Computed values

r2SCAN meta-GGA run on LaMgCoIn4 (P4/mmm) finished: E_form = -0.27 eV per atom
HSE06 hybrid DFT run on NaLi2F3 (Cmc2_1) finished: E_form = -2.96 eV per atom
GGA-PBE run on SrCuAs (P63/mmc) finished: crystal density = 5.49 g/cm3, atomisation energy per atom = 3.51 eV per atom, total DOS at the Fermi energy = 0.04 per eV per atom
r2SCAN meta-GGA run on NbNiGa (Cmcm) finished: crystal density = 8.80 g/cm3, atomisation energy per atom = 5.06 eV per atom, total DOS at the Fermi energy = 0.64 per eV per atom